DFT results

GGA-PBEsol predicts that HfBi2SnO6 [R3] has a lowest ω_opt(Γ) (< 0 if imaginary) of 71.57 cm⁻¹, a mean high-frequency relative permittivity of 7.299 and a polarization-averaged long-wavelength refractive index of 2.702. HSE gives NiNb2 [Fmmm] a lowest ω_opt(Γ) (< 0 if imaginary) of 131.9 cm⁻¹.